Calculated properties

crystal  space group  theory  remark  formation energy [eV/atom]
Ir2InPb  No. 123  AM05  -  0.27
Pb4SSe3  Pmmm  SCAN+rVV10  doubtful: it includes the strain energy of another functional's geometry  -0.57
Fr2Ga2Sb2O  No. 12  DFT (r2SCAN)  -  -0.83
1:2 ordered perovskite barium calcium tantalate  -  r²SCAN+D3(BJ)  -  -3.39
Ge7SSe5Te  No. 160  PET-OMat-S (machine-learned potential)  -  -0.20
TiAlCo4  No. 216  MACE-MPA-0 (machine-learned potential)  -  -0.31
TiZr3N4  No. 47  DFT-LDA  doubtful: it includes the strain energy of another functional's geometry  -2.14
Ba3As2Bi  P-62m  vdW-DF3-opt1  -  -1.05
Co2FePb  Fm-3m  DFT (PBEsol)  -  0.35
Pb3ZnS3Te  No. 160  PET-MAD-S 1.6 (machine-learned potential)  -  -0.59
La2RuRhGe2  No. 115  revTPSS  -  -0.85
ZrNbCr4  No. 216  DFT (r2SCAN)  -  0.15